[r²SCAN+rVV10] LaRu₂(111) (Fd-3m)/Mg₂V₂O₇(001) (P-1) junction (remark: this method failed a lab check: work of separation): work of separation = 1.46 J/m²